Computed values

Crystal & Symmetry & Theory & ΘD (elastic) [K] \\
\hline
rubidium gold fluoride (RbAuF6) & R-3m & LDA & 172.0 \\